First-principles data

r2SCAN+rVV10 with HSE06 band edges gives the point defect Ni_W in tungstenite (tungsten(IV) sulfide) (P6_3/mmc) a zero phonon line (electron capture at charge 0) of 0.96 eV, a relaxation energy (electron capture at charge 0) of 0.05 eV, an emission peak if radiative (electron capture at charge 0) of 0.91 eV and an emission width at 300 K (electron capture at charge 0) of 0.12 eV.
DFT (r2SCAN) predicts that the La3BeInS7(10-10) surface (P6_3) (terminated by a half-occupied layer of In, with S beneath) has a surface energy of 0.69 J/m².
hybrid DFT (HSE06) gives the point defect H_i in K2NiF4-type calcium orthosilicate (I4/mmm) a transition level above valence band (+1/-1) of 3.51 eV and a transition level below conduction band (+1/-1) of 2.62 eV.
hybrid DFT (HSE06) gives the half-Heusler VRuSb(111) surface (Sb-terminated, with Ru beneath, from the bulk band edges) an electron affinity of 3.78 eV.